DFT results

| compound | space group | system | functional | result | measured |
|---|---|---|---|---|---|
| rhombohedral MoB2 | R-3m | spin-orbit: if heavy | linear response in r²SCAN | λe-ph 0.67 | - |
| rock salt LaTe | - | - | r²SCAN+rVV10, from the optical spectrum | plasma frequency ωp of the free electrons 5.04 eV | - |
| Tl6Se3I | P21/m | - | r²SCAN+rVV10 | cell volume per atom 33.0 Å3/atom | - |
| monoclinic In8Sn2O15 | C2/c | - | DFT-r2SCAN | ωp,min over all directions 2.79 eV; free-carrier plasma frequency along the direction where it is highest 3.39 eV; ωp (E ∥ a) 3.33 eV; plasma frequency along the b axis 3.39 eV; plasma frequency ωp along c 2.80 eV; root-mean-square band velocity at EF 8.35 10⁵ m/s | - |
| PtAuInBi | P3m1 | - | DFT-r2SCAN | cell volume per atom 22.7 Å3/atom | - |
| monoclinic ZrSn3O8 | P2/c | - | DFT-r2SCAN | mass density 6.61 g/cm^3; formation energy ΔEcp relative to the most competing phases 27 meV per atom; atomisation energy per atom 5.49 eV atom⁻¹ | - |
| tetragonal Cu2Pt2O3 | I4_1/amd | temperature: 300 | Boltzmann equation in the hybrid HSE06 | directionally averaged HSE06 κL at 300 K 30.7 W/(m K); smallest principal value of the HSE06 BTE lattice thermal conductivity tensor at 300 K 27.44 W/(m K); κph anisotropy ratio (max/min, 300 K, HSE06-BTE) 1.18; mean relative phonon linewidth at 300 K (BTE, HSE06) 0.45 %; off-diagonal share of the lattice thermal conductivity at 300 K in an HSE06 BTE calculation 1.09 % | - |
| orthorhombic LiTi3N4 | Cmmm | - | DFT-r2SCAN | incompressibility 243 GPa | - |
| hexagonal ScSe | P6_3/mmc | - | DFT-r2SCAN | ΔEf -1.81 eV atom⁻¹ | - |
| trigonal Ge2As2Te5 | P3m1 | - | rev-vdW-DF2 | mass density 6.18 g/cm^3; formation energy ΔEcp relative to the most competing phases 3 meV per atom | Ge2As2Te5 (trigonal, P-3m1): density 6.3 g/cm³ (X-ray density) |
| tetragonal RbCo2As2 | I4/mmm | - | DFT-r2SCAN | cell volume per atom 20.2 Å3/atom | - |
| trigonal RbNaSn2Sb2 | P3m1 | temperature: 300 | r²SCAN+rVV10 | lattice thermal conductivity along the most conductive direction at 300 K (BTE, r2SCAN) 1.46 W/(m K); directionally averaged lattice thermal conductivity κl at 300 K for a monoisotopic composition (Peierls–Boltzmann equation, r2SCAN) 1.23 W/(m K); Γ_4ph/Γ_total of heat-carrying phonons at 300 K (r2SCAN, BTE) 14.6 %; phonon MFP at 50% of cumulative κL at 300 K from the Boltzmann transport equation with r2SCAN 16.9 nm; κL along a at 300 K (BTE, r2SCAN) 1.46 W/(m K); κL along b at 300 K (r2SCAN, phonon BTE) 1.46 W/(m K) | - |
| orthorhombic NiGe | Pnma | (011) surface, no spin | DFT-r2SCAN | vacuum work function 4.74 eV | - |
| triclinic In16O19F5 | P1 | - | r²SCAN+rVV10 | ΔEf -1.86 eV atom⁻¹ | - |
| cubic Sc6Fe17Ga6Sb | Fm-3m | - | DFT-r2SCAN | mass density 6.51 g/cm^3; formation energy ΔEcp relative to the most competing phases 134 meV per atom; atomisation energy per atom 4.29 eV atom⁻¹; density of states at the Fermi level 0.69 per eV per atom | - |
| In2Al2SnTe4 | P-4 | - | r²SCAN+rVV10 | mass density 5.03 g/cm^3; atomisation energy per atom 3.30 eV atom⁻¹ | - |